First-principles data

HSE06 hybrid DFT run on HfMn2Sb2 [I4/mmm] finished: theoretical band gap = 0.00 eV